PbZrBa$_2$O$_6$ (space group #225), (111) in-plane biaxial strain of -1% by PBEsol -> lowest ω$_{opt}$(Γ) (< 0 if imaginary) -109.2 cm^-1, mean electronic dielectric constant ε$_∞$ 5.157, directionally averaged long-wavelength refractive index 2.271, birefringence Δn (n$_e$ − n$_o$) 0.014
HgNa$_2$O$_2$ (space group #139), shear strain of +2.4% between the [100] and [001] directions by PET-OMat-S (machine-learned potential) -> lowest ω$_{opt}$(Γ) (< 0 if imaginary) 114.3 cm^-1